Simulation summary

We ran DD-PBE0 on interstitial O in non-crystalline Ga-Zn oxide of metal ratio Ga:Zn = 5:1 (at a site where it rests at charge 0 as a peroxide ion, with O bonded to Ga at 1.87 Å, and O bonded to Ga at 1.87 Å, Ga at 2.11 Å) (remark: a learned potential made the glass; not checked against measurements, and a related check on crystals missed; a single hole may be bound too weakly; one site in one model; includes a lasting rearrangement of the glass) and found that its effective correlation energy U is -0.82 eV.